otherwise Cl-saturated Si(001)(2×1), reaction H2Se(g) → SeH* + H* (dissociative adsorption) at the two atoms of one dimer (bare Si and bare Si), 2.36 nm² surface cell by transition-state theory on r²SCAN+rVV10 (remark: this method missed its lab check on barriers) -> log k (base 10, s⁻¹) referenced to the adsorbed state, T = 400 °C 11.8, log k (base 10, s⁻¹) referenced to the adsorbed state, T = 600 °C 12.0, log k (base 10, s⁻¹) referenced to the adsorbed state, T = 800 °C 12.1, log k (base 10, s⁻¹) referenced to the adsorbed state, T = 1000 °C 12.2